DFT results

Compound	Symmetry	Case	Functional	Remark	Result
wurtzite aluminium nitride	-	Mg dopant on an Al site paired with a Zr dopant on an Al site, charge -1, spin 1/2, about Cs symmetry, nucleus: Al with 4 N at 1.83 to 1.90 Å, 3.13 Å from the atom with the most spin, mean of 2 alike	PBEsol on HSE06 geometries	the isotropic part lacks core polarization	a_iso(²⁷Al) 5.35 MHz; ²⁷Al anisotropic hyperfine constant b (A∥ = a + 2b) 1.10 MHz
the reaction MoO2Br2* + H* → MoO2Br* + HBr* on Si-terminated tetragonal MoSi2(112) precovered with 7.3 H per nm²	-	1.24 nm² cell	r²SCAN+rVV10//rev-vdW-DF2	the same calculation in rev-vdW-DF2 missed its lab check on clean surfaces' barriers; the surface itself rearranges; the layer rearranges into a higher form than its reference, and a lower one may exist	activation energy E_a (reference: reactants adsorbed separately) 1.56 eV
AlMe2(OiPr) adsorbed on amorphous Al2O3 with 7.2 F per nm²	-	coverage 0.90 per nm², intact	RPBE-D3//r²SCAN+rVV10	not checked against measurements; one small patch, and a learned potential made the glass; counts from the monomer, though the vapour can be largely dimers; the surface is metastable, as it has a lower form; a bond of the surface opens	adsorption energy, negative when adsorption is favourable -2.49 eV
amorphous oxide with a metal composition of In:Ga:Zn = 2:3:1	-	Ga atom (bonded to 4 O at 1.82 to 1.87 Å), melt-quench model no. 6, without defects	HSE06 on r²SCAN geometries	such values missed their lab check; a learned potential made the glass	C_Q (e²qQ/h) of ⁷¹Ga 12.3 MHz
shorted MFM stack of RuAl(110)/o-Hf₀.₅Zr₀.₅O₂(001) (Pca21)/RuAl(110)	-	8 cation planes thick, ordered alloy, CsCl-type RuAl strained to the film, abrupt single-domain model, polarization referenced to cubic fluorite, 1/2 O added per outermost cation at the top interface, P pointing toward the top interface	r²SCAN+rVV10	not checked against measurements	zero-field surface-normal polarization of the local structure at mid-thickness (cubic fluorite taken as P = 0) 54.8 μC/cm²; electric displacement D at the film center 54.9 μC/cm²; out-of-plane strain at the film center relative to bulk with the same in-plane lattice parameters 0.0 %; average out-of-plane polar cation–anion displacement in the bulk 0.29 angstrom
reaction Al(N(CH3)2)2(acac)* → Al(N(CH3)2)2* + acac* on Al/Cu-terminated η2-CuAl(001) (axes b < c < a)	-	acac: acetylacetonate	rev-vdW-DF2	this method puts whole depositions too far uphill	reaction energy E_rxn, non-interacting separate adsorbates 0.19 eV
single Pt adatom on the uncovered wurtzite ZnO(101̄0) surface	-	-	transition-state theory on rev-vdW-DF2 with r²SCAN+rVV10's prefactor	the same calculation in r2SCAN+rVV10 missed its lab check on barriers; the adatom is metastable, as it's lower once it enters or rearranges the surface	hopping rate per path in the easiest direction at 25 °C 45000 s⁻¹; hopping rate per path in the easiest direction at 100 °C 1.3e+06 s⁻¹; hopping rate per path in the easiest direction at 250 °C 6.2e+07 s⁻¹; hopping rate per path in the easiest direction at 400 °C 5.3e+08 s⁻¹
Zn₄SeS₃	P4̄3m, No. 215	Sb dopant on a S site, ordered alloy	DFT-HSE06	the host's gap may be too narrow; not checked against measurements	charge-state transition level (+/0) referenced to the VBM 0.80 eV; donor ionization energy (+/0) 2.23 eV; acceptor ionization energy (0/-) 1.42 eV; charge-state transition level (0/-) under the CBM 1.62 eV
gas-phase abstraction Co(EtCp)2 + OH → Co(cyclo[C(CH2CH2)CHCHCHCH])(EtCp) + H2O	-	-	transition-state theory with Eckart tunneling on ωB97M-V//ωB97X-D3(BJ)	not checked against measurements	log₁₀ of the second-order rate constant (cm³ molecule⁻¹ s⁻¹) in the infinite-pressure limit at 100 °C -12.8; log₁₀ of the second-order rate constant (cm³ molecule⁻¹ s⁻¹) in the infinite-pressure limit at 200 °C -12.8; log₁₀ of the second-order rate constant (cm³ molecule⁻¹ s⁻¹) in the infinite-pressure limit at 300 °C -12.8; log₁₀ of the second-order rate constant (cm³ molecule⁻¹ s⁻¹) in the infinite-pressure limit at 400 °C -12.8
interstitial Ni in amorphous LaAlO₃	-	midgap Fermi level	r²SCAN+rVV10 on r²SCAN geometries	not checked against measurements; a learned potential made the glass	lowest-energy charge state 2 e
cubic boron monoarsenide	-	interstitial Mn atom	DFT-HSE06	-	d_NN(Mn–B) at q = +2 2.14 angstrom; d_NN(Mn–B) at q = +1 2.10 angstrom; d_NN(Mn–B) at q = 0 2.06 angstrom; d_NN(Mn–B) at q = -1 2.07 angstrom
Si2N2O	Cmc21	Cl migration by the interstitial mechanism, path: the lowest for long-range travel along one line, charge +1	DFT-r2SCAN	not checked against measurements	barrier height for migration 0.76 eV; migration volume ΔV_m = ∂E_m/∂P -0.7 Å^3; dE_m/dε for in-plane biaxial strain, (001) plane (ε > 0 in tension) -43 meV/%; strain derivative of the migration barrier for uniaxial stress along [100] (tensile strain positive) 3 meV/%